Simulation summary

formula  system  method  remark  result
aqueous Ga(OH)₂(H₂O)-OGa(OH)₂(H₂O) + HF reaction (Ga–O cleavage, Ga₂O₃ cluster model)  3 additional explicit waters, etchant concentration 1 mol/L, via initial coordination of the entering group to the metal  LC-ωPBE-D3(BJ)/SMD//B3LYP-D4  this method missed its lab check; the metal has fewer neighbors than in many solids, so may react far more easily than its film; the metal may hold too few waters; ωB97M-V's barriers on metals are below measured ones; forms with a further bridge, which can be much lower, were left out  Gibbs energy barrier at 25 °C (largest rise from the reactants or any minimum reached first) 35.2 kJ/mol; log10 of the Eyring rate per bond in s⁻¹ (25 °C, 1 mol/L of etchant) 6.6
aqueous reaction of water with the GeO₂ model cluster Ge(OGeH₃)(OH)₂-OGeH₃ that breaks the Ge–O bond  pure water, 3 explicit water molecules added, via the associative pathway  ωB97M-V/C-PCM//B3LYP-D4  this method missed its lab check  Gibbs energy barrier at 25 °C (largest rise from the reactants or any minimum reached first) 67.5 kJ/mol; log10 of the Eyring rate per bond in s⁻¹ (25 °C, in pure water) 1.0
Si–N bond cleavage by F⁻ in the silicon nitride cluster model Si(NH₂)₂F-NH₂ in aqueous solution  plus 3 explicit H2O, etchant conc. 1 M, proceeding associatively on a path other than the lowest found  ωB97M-V/C-PCM//B3LYP-D4  this method missed its lab check; ωB97M-V's Si-N barriers are far below those from measured etch rates  Gibbs energy barrier at 25 °C (largest rise from the reactants or any minimum reached first) 84.4 kJ/mol
aqueous Si–O scission in a Si(OH)F₂-OSiH₃ cluster used to model SiO₂ (H2O as the attacking species, ethylenediamine as the promoter)  plus 3 explicit H2O, etchant conc. 1 M, proceeding associatively on a path other than the lowest found  r²SCAN-D4/SMD//B3LYP-D4  this method missed its lab check  Gibbs energy barrier at 25 °C (largest rise from the reactants or any minimum reached first) 44.6 kJ/mol
the aqueous cleavage of the Ge-S bond of GeH2(OH)-SGeH3 (a cluster model of GeS2) by HCl  3 further explicit waters, etchant at 1 mol/L, its parts already together, direct path with no adduct  ωB97M-V/C-PCM//B3LYP-D4  this method missed its lab check  Gibbs energy barrier at 25 °C (largest rise from the reactants or any minimum reached first) 61.5 kJ/mol; log10 of the Eyring rate per bond in s⁻¹ (25 °C, 1 mol/L of preassociated etchant) 2.0
aqueous reaction of water with the InP model cluster In(OH)₂(H₂O)-PH₂ that breaks the In–P bond  hydrolytic cleavage in neat water with 3 additional explicit waters  ωB97M-V/C-PCM//B3LYP-D4  this method missed its lab check; rough, as its top isn't a saddle; the metal has fewer neighbors than in many solids, so may react far more easily than its film; the metal may hold too few waters; ωB97M-V's barriers on metals are below measured ones  Gibbs energy barrier at 25 °C (largest rise from the reactants or any minimum reached first) 119.1 kJ/mol; log10 of the Eyring rate per bond in s⁻¹ (25 °C, in pure water) -8.1
aqueous Si(OH)₃-NHCH₃ + H₃PO₄ reaction (Si–N cleavage, SiCN cluster model)  1 M etchant, 3 more waters treated explicitly, associative channel  PBE0-D3(BJ)/SMD//B3LYP-D4  this method missed its lab check; ωB97M-V's Si-N barriers are far below those from measured etch rates  Gibbs energy barrier at 25 °C (largest rise from the reactants or any minimum reached first) 28.6 kJ/mol; log10 of the Eyring rate per bond in s⁻¹ (25 °C, 1 mol/L of etchant) 7.8
aqueous cleavage of the B-N bond of B(OH)2-NHBH2 (a cluster model of boron nitride) by water (helped by H3PO4)  1 M etchant, 3 more waters treated explicitly, associative channel  LC-ωPBE-D3(BJ)/SMD//B3LYP-D4  this method missed its lab check  Gibbs energy barrier at 25 °C (largest rise from the reactants or any minimum reached first) 74.3 kJ/mol; log10 of the Eyring rate per bond in s⁻¹ (25 °C, 1 mol/L of etchant) -0.2